crystal; space group; case; theory; remark; result
ZnPd₂Pt₅; Pbam, orthorhombic; -; HSE06; doubtful: the cells may be in different spin or electronic states, so their differences needn't come from the stated change; density of states within about 0.4 eV of the Fermi energy 0.787 states/eV per atom
Au₁₃Pd₃; Amm2, orthorhombic; neutral gold vacancy (V_Au) (site 3 of 7), Pd-rich limit, 32-atom supercell; PET-MAD-S 1.6 (machine-learned potential); -; formation energy E_f 0.81 eV